crystal; system; theory; remark; result
a shorted capacitor of wurtzite AlN (0001) between W(110) electrodes; 8 cation planes thick, bcc W strained to fit the film, abrupt single-domain model, polarized from bottom to top, with one N vacancy in the outermost layer at the bottom interface, one per 42 Å², neutral cell; r2SCAN+rVV10; not checked against measurements; "vacancy formation energy (relative to N2 at 0 K, uncorrected) 3.14 eV; number of electrons that the defect gives the bottom electrode's own atoms (Bader) 0.86; number of electrons that the defect gives the top electrode's own atoms (Bader) 0.03"
Pca2_1 Hf0.5Zr0.5O2(111) ferroelectric capacitor with Pt(111) electrodes under short-circuit boundary conditions; 6 cation planes thick, ordered alloy, fcc Pt strained to fit the film, abrupt single-domain model, polarization counted from cubic fluorite, polarized from bottom to top, with one O vacancy just above cation plane 1 from the bottom (by its place in the cubic fluorite), on a site that is fourfold in the bulk, one per 45 Å², neutral cell; r2SCAN+rVV10; "not checked against measurements; an electrode reconstructed; includes a local reversal of the film's polarization"; vacancy formation energy (relative to O2 at 0 K, uncorrected) 3.72 eV
wurtzite AlN(0001) capacitor with short-circuited Al(111) electrodes; 8 cation planes thick, fcc Al strained to fit the film, abrupt single-domain model, polarized from bottom to top, with one N vacancy in the layer of cation plane 2 from the bottom, one per 58 Å², neutral cell; LDA on r2SCAN+rVV10 geometries; "not checked against measurements; an electrode reconstructed"; vacancy formation energy (relative to N2 at 0 K, uncorrected) 5.49 eV